Simulation summary

InAl3P2As2 [Pmm2], +1.6% uniaxial strain along [100], other dimensions held by PBE → me* 0.31 mₑ
Hg4Se3Te [P3m1, no. 156] by Stillinger-Weber (force field) → lowest q = 0 optical phonon frequency ν_opt (minus sign if imaginary) 28.94 cm⁻¹
HfAlC2 [P4/mmm, no. 123] by PBEsol → near-Fermi-level density of states (DOS, window half-width ≈ 0.2 eV) 0.591 states/eV per atom, Fermi velocity averaged over the Fermi surface 4.397 10⁵ m/s
SbTaSe4 [P-6m2, no. 187], -3% biaxial strain in (0001), no Poisson relaxation by rev-vdW-DF2 → near-Fermi-level density of states (DOS, window half-width ≈ 0.2 eV) 0.659 states/eV per atom, strain energy 22.40 meV/atom, average of the two in-plane principal stresses (tension taken as positive) -5.013 GPa
GaBNAs [P-6m2], on the lattice of AlBNAs by r2SCAN+D3(BJ) (remark: without LO-TO splitting) → highest Γ-point phonon frequency 973 cm⁻¹
AuAlO2 [R-3m, no. 166] by MACE-MPA-0 (machine-learned potential) → single-crystal elastic constant C11 316.1 GPa, single-crystal elastic constant C12 113.1 GPa, single-crystal elastic constant C13 67.20 GPa, single-crystal elastic constant C33 234.3 GPa, single-crystal elastic constant C44 -72.43 GPa
InGaP2 [P-4m2], on the lattice of InGaAs2 by PBE → avg. NN distance rNN 2.553 Å, ⟨dNN⟩ (P site, 4-fold coordination) 2.586 Å
BN (boron nitride) [Fmm2, no. 42] by HSE06@PBE → calculated band-gap energy 4.61 eV [experiment: BN (phase not stated): band gap 6.4 eV (300 K, indirect)]
Ga3Al3As2Sb4 [Cm, no. 8], -1.6% (100) biaxial strain by MS2 → calculated band-gap energy 0.56 eV
Al3TaO7 [C222_1, no. 20] by PBE (remark: doubtful) → orientationally averaged effective hole mass (harmonic average) 1.885 mₑ
MoNbCo6 [P4/mmm, no. 123] by r2SCAN → density 9.839 g/cc, avg. NN distance rNN 2.505 Å, lattice parameter along the a axis 3.577 Å, cell parameter along the c axis 7.154 Å, ⟨dNN⟩ (Mo site, 12-fold coordination) 2.508 Å
HfSiC2 [P6_3mc, no. 186] by AM05 → E_f 0.01 eV/atom
Cd5STe4 [R3m], -1.6% uniaxial strain along [11-20] by PBEsol → strain averaged over the two transverse directions 0.542 %
NaCdHBr2 [Pmmm, no. 47] by PBEsol → E_f -0.84 eV/atom
NbW3S4Se4 [Pm, no. 6], uniaxial [010] strain of +1.5% by r2SCAN+D3(BJ) → d_max from Nb to its first coordination shell 2.584 Å, strain averaged over the two transverse directions -0.286 %
Sn3SSe2 [Immm, no. 71] by PBEsol → density 5.974 g/cc, avg. NN distance rNN 2.908 Å, lattice parameter along the a axis 4.149 Å, length of lattice vector b 5.880 Å, cell parameter along the c axis 12.45 Å, ⟨dNN⟩ (Sn site, 6-fold coordination) 2.936 Å